Relaxed structures from a DFT study of Be on Si's site at the Si core of the basal 90° Shockley partial in SiC (P63mc)

They can include metastable forms and reference structures, such as a clean host or a free molecule. Learned potentials proposed many of the starting structures, and made any amorphous part.

The defect in the dipole's cell (BeC448Si447, charge +1, net moment 1 μB), relaxed in r2SCAN:
896
Lattice="19.5527 -20.1928 -1.5565 17.7566 20.1928 1.5522 0 0 12.3107" pbc="T T T"
Si 8.974 -2.385 -0.185
C 8.889 -5.502 -0.064
C 17.566 -17.965 -0.019
Si 19.363 -17.342 -0.012
C 19.449 -15.45 -0.013
Si 15.937 -14.79 -0.014
Si 21.24 -14.826 -0.013
C 15.969 -12.902 -0.013
C 21.281 -12.924 -0.014
Si 14.208 -12.266 -0.014
Si 19.511 -12.289 -0.013
Si 24.852 -12.315 -0.02
C 14.205 -10.396 -0.014
C 19.52 -10.397 -0.011
C 24.864 -10.403 -0.013
Si 12.43 -9.784 -0.016
Si 17.743 -9.765 -0.011
Si 23.083 -9.761 -0.011
Si 28.432 -9.767 -0.015
C 12.412 -7.912 -0.02
C 17.721 -7.872 -0.009
C 23.075 -7.85 -0.007
C 28.439 -7.836 -0.009
Si 8.882 -7.35 -0.036
Si 14.172 -7.279 -0.012
Si 19.49 -7.243 -0.007
Si 24.856 -7.209 -0.006
Si 30.229 -7.207 -0.014
C 14.131 -5.403 -0.007
C 19.439 -5.352 -0.003
C 24.83 -5.296 0
C 30.248 -5.282 -0.016
Si 10.644 -4.885 -0.019
Si 5.406 -4.812 -0.022
Si 15.876 -4.747 -0.003
Si 21.204 -4.712 -0.003
Si 32.068 -4.687 -0.012
Si 26.619 -4.633 0.019
C 10.653 -3.054 -0.007
C 5.485 -2.925 -0.019
C 15.778 -2.856 0.006
C 21.097 -2.815 -0.001
C 32.137 -2.774 -0.017
Si 13.992 -2.253 0.006
Si 3.784 -2.239 0.009
Si 19.275 -2.203 0.002
Si 24.696 -2.15 0.022
Si 30.344 -2.114 -0.028
C 13.792 -0.366 0.031
C 19.081 -0.316 0.007
C 24.447 -0.256 0.015
C 35.991 -0.303 -0.009
C 26.569 -2.705 0.059
C 4.048 -0.347 0.069
Si 5.928 0.242 0.122
Si 11.996 0.229 0.073
Be 27.486 0.624 0.091
Si 9.407 0.204 1.203
C 8.069 -3.027 1.362
C 8.97 2.095 1.413
C 20.222 -17.981 1.529
Si 22.035 -17.364 1.534
C 22.115 -15.468 1.528
C 16.8 -15.432 1.523
Si 23.918 -14.855 1.521
Si 18.581 -14.808 1.524
C 13.327 -12.875 1.524
C 18.621 -12.913 1.525
C 23.952 -12.943 1.521
Si 16.857 -12.279 1.525
Si 22.177 -12.299 1.525
C 11.55 -10.405 1.524
C 16.86 -10.396 1.526
C 22.19 -10.398 1.528
C 27.539 -10.413 1.523
Si 9.773 -9.803 1.521
Si 15.085 -9.772 1.526
Si 20.408 -9.765 1.529
Si 25.759 -9.762 1.526
C 9.765 -7.939 1.51
C 15.064 -7.89 1.526
C 20.391 -7.864 1.532
C 25.759 -7.838 1.532
Si 11.53 -7.321 1.525
Si 16.825 -7.255 1.53
Si 22.167 -7.232 1.533
Si 27.544 -7.195 1.534
C 6.254 -5.455 1.515
C 11.509 -5.461 1.53
C 16.775 -5.37 1.535
C 22.12 -5.335 1.536
C 27.545 -5.272 1.544
Si 8.028 -4.875 1.456
Si 13.242 -4.784 1.531
Si 18.529 -4.728 1.536
Si 23.894 -4.689 1.537
Si 29.357 -4.641 1.531
C 2.881 -2.871 1.54
C 13.17 -2.894 1.545
C 18.42 -2.834 1.541
C 23.791 -2.788 1.54
C 29.398 -2.719 1.527
Si 6.369 -2.358 1.526
Si 11.397 -2.31 1.528
Si 16.616 -2.217 1.546
Si 21.954 -2.188 1.54
Si 33.097 -2.173 1.524
C 1.333 -0.318 1.548
C 21.741 -0.298 1.536
C 33.332 -0.278 1.497
Si 19.92 0.327 1.543
Si 35.145 0.339 1.521
Si 29.8 0.456 1.5
C 3.347 2.192 1.549
C 19.749 2.217 1.546
C 30.06 2.318 1.544
Si 5.179 2.794 1.543
Si 10.756 2.756 1.516
Si 16.164 2.821 1.549
Si 21.49 2.865 1.547
Si 31.844 2.907 1.537
C 5.246 4.695 1.535
C 10.691 4.658 1.532
C 16.075 4.711 1.545
C 21.41 4.745 1.547
C 31.917 4.787 1.537
Si 7.056 5.304 1.508
Si 12.473 5.314 1.541
Si 17.845 5.354 1.545
Si 23.16 5.397 1.549
Si 28.43 5.466 1.539
C 7.077 7.226 1.527
C 12.446 7.225 1.541
C 17.802 7.249 1.544
C 23.126 7.276 1.545
C 28.428 7.328 1.538
Si 10.655 7.851 1.538
Si 16.015 7.869 1.544
Si 21.347 7.885 1.544
Si 26.654 7.92 1.543
C 10.658 9.77 1.542
C 16.007 9.765 1.544
C 21.331 9.763 1.542
C 26.645 9.779 1.535
Si 14.229 10.402 1.544
Si 19.559 10.395 1.543
Si 24.868 10.385 1.538
C 14.248 12.311 1.546
C 19.571 12.286 1.543
C 24.865 12.252 1.534
Si 16.037 12.93 1.545
Si 21.346 12.899 1.541
C 16.088 14.826 1.547
C 21.386 14.781 1.542
Si 17.885 15.45 1.548
Si 27.576 -2.067 1.582
C 11.159 -0.42 1.595
C 16.406 -0.331 1.563
Si 3.145 0.301 1.566
Si 14.579 0.285 1.586
Si 25.108 0.498 1.554
C 14.392 2.178 1.553
C 24.986 2.318 1.563
Si 26.73 2.962 1.565
C 26.677 4.829 1.561
C 17.992 17.347 1.553
Si 16.243 17.994 1.55
C 27.798 -0.181 1.69
C 6.742 -0.523 1.758
C 8.275 -0.526 2.471
Si 8.807 -2.356 2.906
Si 8.882 -7.337 3.044
C 8.877 -5.477 3.019
Si 10.617 -4.829 3.05
C 30.727 -0.236 2.967
Si 32.509 0.369 3.028
Si 7.942 2.717 2.972
C 7.954 4.639 3.026
C 17.562 -17.964 3.058
Si 19.359 -17.342 3.064
C 19.447 -15.449 3.064
Si 15.948 -14.779 3.063
Si 21.238 -14.825 3.064
C 15.976 -12.895 3.065
C 21.28 -12.923 3.064
Si 14.21 -12.27 3.065
Si 19.51 -12.289 3.065
Si 24.854 -12.317 3.058
C 14.207 -10.399 3.065
C 19.519 -10.397 3.067
C 24.865 -10.404 3.064
Si 12.433 -9.789 3.062
Si 17.742 -9.766 3.067
Si 23.083 -9.763 3.067
Si 28.432 -9.765 3.064
C 12.419 -7.922 3.058
C 17.72 -7.873 3.069
C 23.074 -7.851 3.071
C 28.438 -7.834 3.073
Si 14.174 -7.28 3.063
Si 19.489 -7.244 3.071
Si 24.855 -7.21 3.071
Si 30.228 -7.205 3.072
C 14.135 -5.403 3.066
C 19.437 -5.353 3.075
C 24.826 -5.299 3.075
C 30.248 -5.279 3.077
Si 5.406 -4.817 3.064
Si 15.876 -4.745 3.074
Si 21.201 -4.714 3.076
Si 32.072 -4.692 3.07
Si 26.612 -4.633 3.076
C 5.491 -2.94 3.072
C 10.575 -2.934 3.058
C 15.776 -2.852 3.083
C 21.091 -2.818 3.078
C 32.151 -2.791 3.071
C 26.551 -2.705 3.081
Si 3.779 -2.248 3.079
Si 13.983 -2.247 3.088
Si 19.272 -2.202 3.08
Si 24.678 -2.157 3.07
Si 30.372 -2.107 3.056
C 3.965 -0.35 3.109
C 13.709 -0.365 3.143
C 19.07 -0.316 3.077
C 24.409 -0.266 3.059
C 35.984 -0.302 3.069
Si 5.762 0.239 3.146
Si 0.493 0.321 3.09
Si 17.262 0.311 3.089
Si 22.549 0.359 3.073
C 6.066 2.129 3.067
C 11.668 2.12 3.088
C 17.085 2.203 3.085
C 22.38 2.242 3.086
C 32.691 2.258 3.064
Si 13.46 2.781 3.092
Si 18.838 2.842 3.083
Si 24.103 2.914 3.112
Si 34.474 2.872 3.07
Si 29.275 3.019 3.094
C 13.383 4.68 3.082
C 18.751 4.728 3.083
C 24.048 4.783 3.092
C 29.302 4.864 3.078
Si 9.76 5.276 3.066
Si 15.162 5.334 3.084
Si 20.509 5.372 3.083
Si 25.796 5.441 3.093
Si 31.071 5.447 3.077
C 9.759 7.206 3.075
C 15.125 7.238 3.083
C 20.468 7.26 3.082
C 25.775 7.308 3.083
Si 7.978 7.858 3.069
Si 13.335 7.859 3.082
Si 18.687 7.877 3.082
Si 23.999 7.903 3.082
Si 29.312 7.926 3.078
C 13.332 9.767 3.083
C 18.673 9.764 3.082
C 23.985 9.769 3.078
Si 11.552 10.417 3.081
Si 16.899 10.399 3.082
Si 22.212 10.39 3.08
C 11.565 12.344 3.085
C 16.916 12.298 3.083
C 22.216 12.27 3.079
Si 18.698 12.918 3.083
Si 23.989 12.87 3.072
Si 13.362 12.952 3.083
C 18.748 14.808 3.085
C 13.401 14.857 3.084
Si 20.535 15.427 3.083
Si 15.213 15.468 3.085
C 15.31 17.369 3.086
Si 18.903 17.979 3.093
Si 11.826 0.22 3.189
C 27.536 2.396 3.153
Si 27.819 0.578 3.439
Si 8.339 0.213 4.294
C 8.055 -3.005 4.496
Si 29.929 0.543 4.461
C 8.797 2.08 4.503
C 20.219 -17.979 4.603
Si 22.031 -17.361 4.608
C 22.114 -15.467 4.602
C 16.801 -15.434 4.601
Si 23.917 -14.853 4.596
Si 18.582 -14.809 4.604
C 13.323 -12.884 4.603
C 18.621 -12.913 4.605
C 23.951 -12.942 4.597
Si 16.857 -12.278 4.604
Si 22.177 -12.299 4.602
C 11.551 -10.404 4.601
C 16.86 -10.396 4.606
C 22.189 -10.398 4.605
C 27.538 -10.414 4.599
Si 9.774 -9.803 4.595
Si 15.085 -9.77 4.604
Si 20.408 -9.764 4.606
Si 25.759 -9.761 4.604
C 9.766 -7.941 4.582
C 15.063 -7.887 4.604
C 20.392 -7.863 4.609
C 25.758 -7.836 4.61
Si 11.529 -7.318 4.588
Si 16.825 -7.254 4.608
Si 22.168 -7.23 4.611
Si 27.541 -7.188 4.613
C 6.255 -5.461 4.596
C 11.508 -5.455 4.582
C 16.774 -5.369 4.612
C 22.123 -5.331 4.615
C 27.528 -5.252 4.624
Si 8.019 -4.866 4.556
Si 13.249 -4.795 4.605
Si 18.529 -4.727 4.615
Si 23.899 -4.683 4.617
Si 29.329 -4.61 4.607
C 2.882 -2.865 4.62
C 13.185 -2.915 4.616
C 18.42 -2.832 4.62
C 23.805 -2.778 4.619
C 29.319 -2.631 4.601
Si 11.417 -2.363 4.628
Si 6.373 -2.299 4.609
Si 16.618 -2.216 4.622
Si 21.952 -2.182 4.617
Si 33.107 -2.175 4.599
C 1.345 -0.318 4.638
C 16.421 -0.33 4.629
C 21.705 -0.298 4.6
C 33.322 -0.279 4.582
Si 14.605 0.287 4.644
Si 19.901 0.327 4.614
Si 35.135 0.339 4.603
Si 25.112 0.382 4.646
C 3.361 2.187 4.633
C 14.408 2.18 4.626
C 19.735 2.218 4.621
C 24.968 2.278 4.647
C 30.136 2.389 4.611
Si 10.687 2.683 4.6
Si 5.199 2.78 4.627
Si 16.172 2.824 4.625
Si 21.475 2.865 4.624
Si 31.885 2.941 4.609
C 10.658 4.618 4.611
C 5.253 4.684 4.615
C 16.08 4.713 4.622
C 21.404 4.748 4.622
C 26.665 4.842 4.644
C 31.938 4.811 4.613
Si 7.063 5.29 4.588
Si 12.456 5.294 4.618
Si 17.848 5.355 4.622
Si 23.15 5.411 4.622
Si 28.428 5.459 4.625
C 7.079 7.218 4.604
C 12.438 7.214 4.619
C 17.804 7.25 4.621
C 23.121 7.285 4.619
C 28.428 7.323 4.62
Si 10.653 7.851 4.615
Si 16.017 7.869 4.621
Si 21.344 7.889 4.621
Si 26.653 7.92 4.62
C 10.657 9.771 4.618
C 16.008 9.765 4.621
C 21.329 9.765 4.619
C 26.644 9.778 4.612
Si 14.23 10.404 4.62
Si 19.558 10.396 4.621
Si 24.869 10.387 4.615
C 14.248 12.313 4.621
C 19.569 12.286 4.621
C 24.866 12.256 4.611
Si 16.037 12.93 4.622
Si 21.345 12.898 4.619
C 16.088 14.827 4.623
C 21.385 14.779 4.62
Si 17.885 15.451 4.624
C 17.992 17.35 4.63
Si 16.24 17.995 4.626
Si 27.371 -2.073 4.666
C 6.591 -0.403 4.688
Si 3.171 0.297 4.665
Si 26.673 2.988 4.667
C 11.03 -0.533 4.838
C 26.874 -0.238 4.804
C 9.485 -0.554 5.513
Si 8.974 -2.385 5.97
C 17.568 -17.965 6.137
Si 19.364 -17.342 6.143
C 19.45 -15.45 6.143
Si 15.939 -14.791 6.139
Si 21.241 -14.826 6.143
C 15.97 -12.903 6.141
C 21.281 -12.924 6.142
Si 14.207 -12.269 6.14
Si 19.511 -12.289 6.143
Si 24.852 -12.315 6.136
C 14.205 -10.397 6.141
C 19.52 -10.397 6.145
C 24.864 -10.403 6.142
Si 12.43 -9.783 6.139
Si 17.743 -9.764 6.144
Si 23.083 -9.761 6.145
Si 28.432 -9.768 6.139
C 12.413 -7.911 6.135
C 17.721 -7.872 6.146
C 23.074 -7.849 6.149
C 28.44 -7.837 6.145
Si 8.882 -7.35 6.119
Si 14.172 -7.278 6.143
Si 19.49 -7.242 6.149
Si 30.231 -7.212 6.136
C 8.889 -5.502 6.092
C 14.132 -5.402 6.148
C 30.254 -5.292 6.13
Si 10.644 -4.885 6.137
Si 5.405 -4.812 6.133
Si 32.074 -4.693 6.14
C 10.653 -3.054 6.148
C 5.485 -2.925 6.136
C 32.15 -2.786 6.132
Si 30.366 -2.114 6.116
C 24.238 -0.27 6.139
C 35.982 -0.302 6.143
C 30.636 -0.22 6.056
Si 32.481 0.375 6.108
C 11.696 2.121 6.144
C 32.693 2.257 6.145
Si 7.953 2.721 6.091
C 7.958 4.643 6.126
Si 9.761 5.28 6.145
Si 7.978 7.858 6.146
Si 24.856 -7.207 6.15
C 19.438 -5.351 6.153
C 24.827 -5.293 6.159
Si 15.877 -4.746 6.152
Si 21.202 -4.71 6.155
Si 26.614 -4.631 6.184
C 15.781 -2.855 6.162
C 21.092 -2.812 6.159
C 26.559 -2.693 6.24
Si 13.993 -2.253 6.162
Si 3.783 -2.239 6.165
Si 19.272 -2.199 6.161
Si 24.644 -2.128 6.183
C 13.795 -0.365 6.187
C 4.046 -0.346 6.225
C 19.073 -0.313 6.167
Si 11.997 0.229 6.229
Si 0.483 0.323 6.163
Si 17.254 0.311 6.175
Si 22.496 0.35 6.154
C 6.096 2.139 6.183
C 17.081 2.203 6.168
C 22.355 2.243 6.16
C 27.517 2.363 6.212
Si 13.473 2.793 6.156
Si 18.837 2.84 6.166
Si 24.068 2.938 6.16
Si 34.477 2.87 6.151
Si 29.269 2.958 6.16
C 13.388 4.687 6.158
C 18.751 4.727 6.163
C 24.034 4.804 6.158
C 29.295 4.826 6.161
Si 15.166 5.337 6.159
Si 20.509 5.372 6.163
Si 31.065 5.433 6.153
Si 25.784 5.455 6.172
C 9.76 7.208 6.152
C 15.128 7.239 6.159
C 20.469 7.26 6.161
C 25.771 7.317 6.162
Si 13.336 7.858 6.156
Si 18.687 7.877 6.161
Si 23.995 7.906 6.16
Si 29.312 7.929 6.155
C 13.334 9.765 6.157
C 18.673 9.764 6.16
C 23.983 9.771 6.155
Si 11.554 10.412 6.157
Si 16.899 10.399 6.16
Si 22.211 10.391 6.158
C 11.57 12.333 6.159
C 16.916 12.298 6.161
C 22.215 12.27 6.157
Si 13.365 12.948 6.161
Si 18.697 12.918 6.16
Si 23.99 12.867 6.152
C 18.747 14.81 6.162
C 13.407 14.851 6.161
Si 20.534 15.43 6.162
Si 15.215 15.467 6.162
C 15.316 17.367 6.163
Si 18.903 17.979 6.172
Si 5.928 0.242 6.277
Si 27.169 0.551 6.496
Si 9.408 0.204 7.358
C 8.069 -3.027 7.517
Si 8.028 -4.875 7.612
Si 29.924 0.402 7.64
Si 25.089 0.541 7.583
C 8.97 2.095 7.569
C 20.222 -17.981 7.686
Si 22.035 -17.364 7.69
C 22.115 -15.468 7.683
C 16.802 -15.431 7.678
Si 23.918 -14.855 7.677
Si 18.582 -14.807 7.68
C 13.326 -12.878 7.679
C 18.621 -12.913 7.681
C 23.952 -12.943 7.677
Si 16.856 -12.279 7.68
Si 22.177 -12.299 7.681
C 11.551 -10.404 7.678
C 16.86 -10.396 7.681
C 22.19 -10.398 7.683
C 27.539 -10.414 7.678
Si 9.773 -9.802 7.676
Si 15.085 -9.772 7.68
Si 20.408 -9.764 7.684
Si 25.759 -9.762 7.681
C 9.765 -7.939 7.665
C 15.064 -7.89 7.681
C 20.391 -7.863 7.687
C 25.761 -7.838 7.687
Si 11.53 -7.321 7.68
Si 16.825 -7.254 7.685
Si 22.167 -7.23 7.688
Si 27.547 -7.198 7.689
C 6.254 -5.455 7.67
C 11.509 -5.461 7.685
C 16.775 -5.369 7.69
C 22.12 -5.333 7.694
C 27.554 -5.277 7.698
Si 13.243 -4.784 7.686
Si 18.529 -4.726 7.693
Si 23.893 -4.682 7.698
Si 29.379 -4.667 7.683
C 2.879 -2.87 7.695
C 13.171 -2.894 7.7
C 18.421 -2.831 7.701
C 23.783 -2.784 7.709
C 29.447 -2.766 7.68
Si 6.369 -2.358 7.681
Si 11.397 -2.309 7.683
Si 16.617 -2.216 7.704
Si 21.948 -2.178 7.704
Si 33.101 -2.178 7.677
Si 27.655 -2.113 7.743
C 11.159 -0.42 7.75
C 1.329 -0.317 7.703
C 16.41 -0.33 7.724
C 21.715 -0.294 7.714
C 33.323 -0.28 7.655
Si 3.143 0.301 7.721
Si 14.581 0.285 7.744
Si 19.912 0.328 7.713
Si 35.142 0.339 7.679
C 3.346 2.192 7.704
C 14.393 2.178 7.709
C 19.739 2.219 7.706
C 30.086 2.289 7.694
C 24.919 2.39 7.708
Si 5.179 2.794 7.699
Si 10.757 2.756 7.672
Si 16.165 2.821 7.707
Si 21.48 2.865 7.705
Si 31.859 2.902 7.685
Si 26.661 3.014 7.729
C 5.246 4.694 7.69
C 10.691 4.659 7.687
C 16.077 4.711 7.701
C 21.406 4.747 7.704
C 31.92 4.783 7.691
C 26.668 4.86 7.717
Si 7.056 5.304 7.664
Si 12.473 5.314 7.696
Si 17.846 5.354 7.702
Si 23.152 5.407 7.707
Si 28.428 5.469 7.693
C 7.077 7.226 7.682
C 12.446 7.225 7.697
C 17.804 7.249 7.7
C 23.123 7.283 7.701
C 28.428 7.329 7.693
Si 10.656 7.851 7.693
Si 16.016 7.869 7.699
Si 21.345 7.888 7.7
Si 26.653 7.924 7.698
C 10.658 9.77 7.696
C 16.008 9.764 7.699
C 21.329 9.765 7.697
C 26.645 9.782 7.69
Si 14.229 10.401 7.698
Si 19.558 10.396 7.699
Si 24.867 10.386 7.694
C 14.248 12.31 7.699
C 19.57 12.287 7.699
C 24.865 12.252 7.689
Si 16.037 12.929 7.7
Si 21.345 12.899 7.696
C 16.087 14.826 7.701
C 21.385 14.781 7.697
Si 17.885 15.45 7.702
C 17.991 17.348 7.708
Si 16.241 17.994 7.702
C 28.172 -0.248 7.82
C 6.742 -0.523 7.913
C 8.276 -0.526 8.626
Si 8.807 -2.356 9.061
Si 7.942 2.717 9.127
C 17.561 -17.964 9.218
Si 19.36 -17.341 9.222
C 19.447 -15.449 9.22
Si 15.948 -14.779 9.217
Si 21.238 -14.825 9.22
C 15.975 -12.896 9.219
C 21.28 -12.923 9.219
Si 14.21 -12.269 9.219
Si 19.51 -12.288 9.221
Si 24.854 -12.317 9.213
C 14.207 -10.399 9.219
C 19.519 -10.397 9.222
C 24.866 -10.404 9.22
Si 12.433 -9.789 9.217
Si 17.742 -9.766 9.222
Si 23.084 -9.762 9.222
Si 28.432 -9.767 9.219
C 12.419 -7.922 9.214
C 17.721 -7.873 9.224
C 23.076 -7.849 9.226
C 28.44 -7.838 9.228
Si 8.882 -7.337 9.2
Si 14.174 -7.28 9.218
Si 19.49 -7.243 9.226
Si 24.858 -7.208 9.227
Si 30.232 -7.214 9.229
C 8.877 -5.477 9.175
C 14.135 -5.404 9.221
C 19.438 -5.352 9.231
C 24.833 -5.295 9.23
C 30.257 -5.295 9.235
Si 5.406 -4.817 9.219
Si 10.617 -4.829 9.205
Si 15.876 -4.745 9.229
Si 21.203 -4.711 9.234
Si 32.079 -4.701 9.226
Si 26.623 -4.633 9.227
C 5.491 -2.94 9.227
C 10.575 -2.934 9.213
C 15.775 -2.852 9.239
C 21.093 -2.815 9.243
C 32.166 -2.798 9.229
C 26.584 -2.699 9.226
Si 3.779 -2.248 9.234
Si 13.983 -2.247 9.244
Si 19.275 -2.201 9.242
Si 24.702 -2.125 9.213
Si 30.392 -2.136 9.223
C 30.752 -0.25 9.175
C 35.98 -0.301 9.228
C 24.458 -0.234 9.198
Si 0.491 0.321 9.246
Si 22.595 0.361 9.227
Si 32.542 0.375 9.209
C 6.065 2.129 9.222
C 11.669 2.12 9.243
C 17.087 2.203 9.245
C 22.376 2.245 9.246
C 32.698 2.26 9.225
Si 13.461 2.782 9.248
Si 18.841 2.842 9.244
Si 34.481 2.875 9.227
Si 29.28 3.006 9.219
C 7.954 4.64 9.181
C 13.383 4.68 9.238
C 18.752 4.728 9.242
C 29.301 4.853 9.227
Si 9.76 5.276 9.221
Si 15.163 5.334 9.24
Si 20.51 5.372 9.243
Si 31.071 5.443 9.228
C 9.759 7.206 9.231
C 15.126 7.237 9.238
C 20.469 7.26 9.24
C 25.773 7.319 9.24
Si 7.978 7.858 9.225
Si 13.336 7.858 9.238
Si 18.687 7.877 9.239
Si 23.997 7.906 9.24
Si 29.313 7.929 9.232
C 13.333 9.766 9.238
C 18.673 9.764 9.237
C 23.983 9.771 9.234
Si 11.553 10.415 9.236
Si 16.899 10.399 9.238
Si 22.211 10.391 9.236
C 11.566 12.34 9.238
C 16.916 12.298 9.239
C 22.215 12.271 9.235
Si 13.363 12.949 9.238
Si 18.697 12.918 9.238
Si 23.989 12.87 9.228
C 18.747 14.809 9.24
C 13.404 14.852 9.238
Si 20.534 15.428 9.239
Si 15.214 15.467 9.24
C 15.313 17.368 9.241
Si 18.901 17.979 9.248
C 3.965 -0.35 9.263
C 13.708 -0.365 9.299
C 19.079 -0.316 9.251
Si 5.762 0.239 9.301
Si 11.826 0.22 9.345
Si 17.267 0.311 9.254
C 27.528 2.387 9.266
Si 24.087 2.936 9.259
C 24.041 4.803 9.256
Si 25.788 5.457 9.254
Si 27.791 0.581 9.44
Si 8.338 0.213 10.449
C 9.766 -7.941 10.738
Si 11.528 -7.318 10.744
C 11.508 -5.455 10.738
Si 8.019 -4.866 10.711
C 8.055 -3.005 10.651
Si 30.011 0.56 10.656
C 8.797 2.08 10.658
Si 7.063 5.291 10.743
C 20.221 -17.98 10.76
Si 22.032 -17.361 10.764
C 22.115 -15.466 10.757
C 16.798 -15.433 10.757
Si 23.917 -14.853 10.752
Si 18.581 -14.809 10.76
C 13.326 -12.879 10.758
C 18.62 -12.913 10.76
C 23.951 -12.942 10.752
Si 16.856 -12.279 10.76
Si 22.177 -12.299 10.757
C 11.551 -10.405 10.756
C 16.859 -10.396 10.761
C 22.19 -10.398 10.76
C 27.538 -10.414 10.755
Si 9.774 -9.803 10.751
Si 15.085 -9.77 10.759
Si 20.409 -9.763 10.761
Si 25.76 -9.761 10.759
C 15.063 -7.888 10.759
C 20.394 -7.861 10.764
C 25.759 -7.837 10.765
Si 16.825 -7.255 10.763
Si 22.171 -7.228 10.765
Si 27.542 -7.19 10.766
C 6.255 -5.461 10.752
C 16.774 -5.37 10.768
C 22.129 -5.327 10.77
C 27.534 -5.258 10.775
Si 13.249 -4.795 10.76
Si 18.528 -4.728 10.77
Si 23.907 -4.676 10.769
Si 29.335 -4.62 10.761
C 2.883 -2.865 10.775
C 13.184 -2.916 10.771
C 18.419 -2.835 10.777
C 23.828 -2.765 10.771
C 29.336 -2.651 10.754
Si 11.416 -2.363 10.783
Si 6.373 -2.299 10.764
Si 16.617 -2.218 10.778
Si 21.973 -2.183 10.774
Si 33.108 -2.176 10.763
Si 27.415 -2.068 10.808
C 6.591 -0.403 10.843
C 1.347 -0.318 10.794
C 16.419 -0.332 10.787
C 21.773 -0.296 10.775
C 33.325 -0.278 10.762
Si 3.172 0.297 10.82
Si 14.605 0.287 10.8
Si 19.933 0.328 10.782
Si 35.142 0.34 10.771
Si 25.248 0.415 10.769
C 3.361 2.187 10.788
C 14.408 2.18 10.782
C 19.747 2.217 10.784
C 24.993 2.29 10.78
C 30.121 2.39 10.76
Si 10.687 2.683 10.755
Si 5.199 2.78 10.782
Si 16.172 2.824 10.781
Si 21.488 2.863 10.783
Si 31.888 2.944 10.764
Si 26.702 2.988 10.827
C 10.658 4.618 10.766
C 5.254 4.684 10.77
C 16.08 4.713 10.778
C 21.409 4.746 10.783
C 26.673 4.846 10.784
C 31.934 4.81 10.767
Si 12.456 5.294 10.773
Si 17.848 5.355 10.779
Si 23.155 5.41 10.787
Si 28.431 5.463 10.776
C 7.08 7.218 10.76
C 12.438 7.214 10.774
C 17.804 7.25 10.778
C 23.123 7.284 10.782
C 28.43 7.326 10.771
Si 10.654 7.851 10.77
Si 16.017 7.869 10.776
Si 21.345 7.888 10.779
Si 26.654 7.921 10.776
C 10.658 9.77 10.774
C 16.008 9.765 10.776
C 21.33 9.765 10.775
C 26.645 9.779 10.769
Si 14.229 10.404 10.776
Si 19.558 10.396 10.776
Si 24.869 10.387 10.771
C 14.247 12.313 10.778
C 19.569 12.286 10.777
C 24.866 12.257 10.766
Si 16.037 12.93 10.778
Si 21.345 12.898 10.775
C 16.087 14.827 10.779
C 21.384 14.779 10.776
Si 17.885 15.451 10.78
C 17.991 17.351 10.786
Si 16.239 17.994 10.783
C 27.042 -0.225 10.868
C 11.029 -0.533 10.993
C 9.484 -0.554 11.669
C 30.573 -0.21 12.247
Si 7.953 2.721 12.246
Si 0.488 0.322 12.32
Si 17.257 0.31 12.327
Si 22.581 0.361 12.32
Si 32.478 0.383 12.288
C 6.096 2.139 12.338
C 11.695 2.121 12.299
C 17.084 2.202 12.323
C 22.391 2.242 12.322
C 32.68 2.262 12.304
C 27.539 2.363 12.337
Si 13.472 2.794 12.311
Si 18.841 2.84 12.321
Si 24.115 2.914 12.31
Si 34.473 2.872 12.31
Si 29.248 2.981 12.316
C 7.958 4.643 12.281
C 13.387 4.687 12.313
C 18.752 4.726 12.318
C 24.053 4.783 12.322
C 29.303 4.844 12.31
Si 9.761 5.28 12.301
Si 15.165 5.337 12.314
Si 20.51 5.371 12.319
Si 25.801 5.442 12.329
Si 31.066 5.44 12.309
C 9.76 7.208 12.308
C 15.127 7.239 12.315
C 20.469 7.259 12.317
C 25.776 7.308 12.318
Si 7.978 7.858 12.302
Si 13.336 7.858 12.312
Si 18.687 7.877 12.317
Si 24 7.903 12.317
Si 29.313 7.928 12.31
C 13.334 9.765 12.313
C 18.673 9.764 12.315
C 23.986 9.769 12.311
Si 11.554 10.412 12.315
Si 16.899 10.399 12.316
Si 22.212 10.39 12.313
C 11.57 12.333 12.319
C 16.916 12.298 12.317
C 22.216 12.269 12.312
Si 13.364 12.948 12.319
Si 18.698 12.918 12.316
Si 23.99 12.867 12.307
C 18.748 14.809 12.318
C 13.407 14.852 12.322
Si 20.535 15.43 12.317
Si 15.216 15.467 12.32
C 15.316 17.368 12.323
Si 18.904 17.979 12.328
